DFT results

With r2SCAN+rVV10, we obtain for the reaction O-H* + SiH3(NiPr2) → O-SiH3* + HNiPr2 (first ligand exchange) on Si0.5Ge0.5(100), with OH on each dimer's Si and H on its Ge, on alternate sides of the row (1.22 nm² cell) (remark: not checked against measurements; one random arrangement of the alloy) an adsorption energy of the reactant before it reacts (negative values mean binding) of -0.73 eV, a ΔE_rxn from the separated reactants to the separated products of -0.84 eV, an E(adsorbed products) − E(separated reactants), before desorption of -1.19 eV and a product desorption energy of 0.34 eV.
With r2SCAN on r2SCAN+rVV10 geometries, we obtain for an O atom (bonded to C and Hf, and to Hf of the surface; one of 2 alike) of intact adsorbed Hf(OtBu)4 on hydroxylated (-111) face of monoclinic-phase HfO2 bearing 2.3 terminal and 2.3 bridging OH groups per square nanometer (coverage = 0.57/nm2) a ground-state partial charge on O from Bader analysis of -1.23 e, a net Bader charge of the core-ionized oxygen atom, core-hole charge included of -0.74 e, a number of electrons gained by the adsorbate on core-hole formation from Bader analysis, which overestimates the charge transfer of 0.19 and a range (max − min) of O 1s shifts over like atoms in the initial-state approximation of 0.06 eV.
Calculations on dissociation of adsorbed Si3H8 into adsorbed SiH3SiH2 and SiH3 on the Si-terminated (111) surface of C54 TiSi2 carrying 15.4 F atoms per nm² (in-plane cell area 1.36 nm²) with rev-vdW-DF2 (remark: this method missed its lab check on clean surfaces' barriers; the layer has a lower arrangement that the search missed; the surface itself rearranges; counts from the reactant's rearranged layer; the top may be too high, as its layer is in a higher form than the reactant's; may include a further rebuilding of the surface; only an estimate, as no saddle converged) yield a transition-state energy relative to the gas-phase reactant of 2.48 eV.
With r²SCAN, we obtain for Pt diffusion via vacancies in TiB2 [P6/mmm] (substituting for Ti, as a complex with a vacant Ti site) (remark: this method missed its lab check; may not be converged with the cell's size) an activation energy of diffusion at a fixed vacancy concentration of 4.59 eV.
Calculations on an O atom (bonded to 2 In, 1 Ga and 1 Zn; 2.84 Å from the defect) at an O vacancy holding two H (charge 0; as two H on metals; the missing O was bonded to 3 In and 1 Zn; nearest metals In at 2.0 Å, Zn at 2.1 Å, In at 2.2 Å, In at 2.3 Å and Zn at 3.6 Å) in amorphous phase of In-Ga-Zn-O with 2:1:2 cation stoichiometry with r²SCAN (remark: such values missed their lab check; a learned potential made the glass) yield a nuclear quadrupole coupling constant C_Q of ¹⁷O of -3.63 MHz and a quadrupolar asymmetry parameter ηQ of 0.78.
With rev-vdW-DF2, we obtain for the reaction Rh(C2H4)2(acac)* → Rh(C2H4)(acac)* + C2H4* on Rh(111) precovered with 11.4 Al per nm² (1.57 nm² cell, acac: acetylacetonate) (remark: the layer has a lower arrangement that the search missed; the barrier may be far too high, as the path may not begin at the reactant's lowest pose; the surface itself rearranges; the search may have missed a lower arrangement of the layer) a TS Rh···C distance (bond cleavage) of 2.56 Å, a magnitude of the imaginary vibrational wavenumber at the saddle point, slab kept rigid of 133 cm⁻¹, a q_Bader(ads) at the TS of -4.06 e and a zero-point energy contribution to the forward activation barrier of -0.02 eV.
Calculations on one adsorbed Ni atom on an Zr(0001) substrate with PBEsol (remark: the adatom is metastable, as it's lower once it enters or rearranges the surface) yield a distance to the closest Zr atom at the energetically most favorable site of 2.49 Å, a height above the topmost atom of the clean surface at the most stable adsorption site of 1.67 Å and an adatom local spin magnetic moment, magnitude, by Hirshfeld analysis at the energetically most favourable site of 0.00 Bohr magnetons.
With optB88-vdW//rev-vdW-DF2, we obtain for adsorbed AlH(CH3)2 on the aluminum-terminated (110) surface of Al3Ti already bearing 3.6 N(CH3)2 per square nanometer (in-plane cell area 1.4 nm²) (remark: the same calculation in rev-vdW-DF2 missed its lab check on clean surfaces; the layer rearranges into a higher form than its reference, and a lower one may exist; an adsorbed state may be short-lived; it may split as it lands) an adsorption energy, with more negative values meaning stronger binding of -1.25 eV.